Within DFT (r2SCAN), CuTiO₃ (No. 2) (300 K) is found to have a median speed (heat carriers along the worst direction) of 2.0 km/s and a median lifetime (heat carriers along the worst direction) of 9.1 ps.